Calculated properties

Crystal, Symmetry, Theory, Result
Ti₅O₂, C2/c, r2SCAN meta-GGA, D(E_F) 0.39 per eV per atom
Tl₃Pb₂PaS₆, C2/m, r2SCAN+rVV10, occupation n_6d per Pa atom 2.8; occupation n_5f per Pa atom 1.7; barycentre of the filled part of the Pa 5f band referenced to the valence band edge E_v -1.11 eV; occupation n_3p per S atom 4.5; barycentre of the filled part of the S 3p band referenced to the valence band edge E_v -1.87 eV